formula & symmetry & system & method & remark & result \\
\hline
4H-SiC & P63mc & Mg on Si's site next to S on C's site, 4H polytype, charge +1, C3v symmetry, local vibrational mode: the 2nd highest of 2, mostly of atoms other than the defect's Mg, in a phonon gap & r2SCAN & - & mode KE fraction on one C (2.07 Å from defect Mg) 0.43; mode KE fraction on one C (2.57 Å from defect Mg) 0.17; mode KE fraction on one C (2.04 Å from defect Mg) 0.07; mode KE fraction on one C (2.02 Å from defect Mg) 0.04 \\
(111) face of bare aluminum & - & ordered monolayer of the amine C6H7N (R-NH2 → RNH2*, R = phenyl), 4.84 molecules per nm², 2 per cell & rev-vdW-DF2 & this kind of calculation missed its lab check; such tilts were far too large; not every molecule is bonded to the surface & average chain tilt angle with respect to the surface normal 28 ° \\
polar orthorhombic ZrO$_2$ (space group 29) with cation-site Ba at 6.25% and compensating O vacancies on 3.12% of the O sublattice & - & (111) film at -2% biaxial strain, one quasi-random Zr30Ba2O62 cell, uniform polarization reversal with oxygen crossing the cation planes, through Pbcm & PBEsol & the same calculation in r2SCAN+rVV10 missed its lab check; real films switch at far lower fields & intrinsic coercive field from max. dE/dP along the path, forward switching 13.6 MV/cm; intrinsic E$_c$ from the steepest slope of the path (backward) 15.7 MV/cm \\
surface reaction SiHCl$_3$_ad → SiHCl$_2$_ad + Cl_ad on Si-terminated MoSi$_2$(112) (tetragonal phase) in the presence of 5.6 coadsorbed I per nm² & - & 1.24 nm² cell & harmonic transition-state theory on optB88-vdW//rev-vdW-DF2 & the same calculation in rev-vdW-DF2 missed its lab check on clean surfaces' barriers; the surface itself rearranges; the barrier may be too high, as the path starts above the reactants' lowest state; the layer rearranges into a higher form than its reference, and a lower one may exist; the search may have missed a lower arrangement of the layer & log10 of the rate constant of the forward reaction in s⁻¹ at 200 °C -6.3; log10 of the rate constant of the forward reaction in s⁻¹ at 300 °C -3.2; log10 of the rate constant of the forward reaction in s⁻¹ at 400 °C -0.9 \\
uncovered β-Ga$_2$O$_3$ (010) surface & - & ordered monolayer of the amine C18H39N (R-NH2 → RNH2*, R = octadecyl), 4.37 molecules per nm², 3 per cell & r2SCAN+rVV10 on rev-vdW-DF2 geometries & this kind of calculation missed its lab check; such changes were mostly too negative; includes a rearrangement of the surface & coating-induced work function change Δφ from the vacuum level shift under flat-band conditions -2.46 eV \\
rhombohedral yttrium oxyfluoride & R-3m, #166 & substitutional rhodium impurity at the yttrium site (RhY) & r2SCAN with HSE06 band edges & such peaks were too low in GaN & photoluminescence peak energy for radiative recombination of a conduction-band electron with the defect in charge state 0 1.86 eV \\
amorphous InZnO_x (In/Zn = 1/3) & - & O atom (bonded to 4 Zn; 3.97 Å from the defect) at interstitial H (charge +1; as a hydroxyl; nearest metals Zn at 2.3 Å, Zn at 2.4 Å, Zn at 2.5 Å, Zn at 2.8 Å and In at 3.3 Å) & r2SCAN & such values missed their lab check; a learned potential made the glass; includes a lasting rearrangement of the glass & ¹⁷O quadrupolar coupling constant C_Q 2.51 MHz; EFG asymmetry parameter η 0.37 \\
layered hexagonal (held flat) AlN with Mg on 16.7% of the cation sites and Ti on 16.7% of the cation sites & - & clamped to the wurtzite phase's (0001) plane at 0% biaxial strain, one quasi-random Al32Mg8Ti8N48 cell & LDA & not checked against measurements & ΔE vs. wurtzite film 213.8 meV per formula unit \\